AgIrMnO6 (space group P-31c)
functional: r2SCAN
saturation magnetization: 0.11 T
spin polarization of the density of states at the Fermi level: -42 %

Fe2Li3Ni2O8 (space group P-1)
functional: r²SCAN+U
saturation magnetization: 0.42 T

Ba2KO6Pu (space group P21/c)
functional: r²SCAN+U
saturation magnetization: 0.066 T

Ba6IrP (space group P-31m)
functional: r²SCAN+rVV10
saturation magnetization: 0.021 T
spin polarization of the density of states at the Fermi level: -6 %

CrPt6V (space group P4/mmm)
functional: r2SCAN
saturation magnetization: 0.42 T
spin polarization of the density of states at the Fermi level: 48 %

BaCo5Cu3O24Sr7 (space group Cm)
functional: r²SCAN+U
saturation magnetization: 0.39 T
spin polarization of the density of states at the Fermi level: -45 %

NaPaPuS4 (space group Imma)
functional: r²SCAN+rVV10
saturation magnetization: 0.36 T

BrCl2CrK (space group P4/mmm)
functional: r²SCAN+U+rVV10
saturation magnetization: 0.37 T
spin polarization of the density of states at the Fermi level: 100 %

Ca3Li2N6 (space group Pmma)
functional: r2SCAN
saturation magnetization: 0.017 T
spin polarization of the density of states at the Fermi level: 9 %

Fe4MnNb (space group F-43m)
functional: r2SCAN
saturation magnetization: 1.76 T
spin polarization of the density of states at the Fermi level: -5 %

Sc2Mo (space group P4/nmm)
functional: r2SCAN
saturation magnetization: 0.11 T
spin polarization of the density of states at the Fermi level: -23 %

AlMn5Ti4 (space group P4/mmm)
functional: r2SCAN
saturation magnetization: 0.56 T
spin polarization of the density of states at the Fermi level: -65 %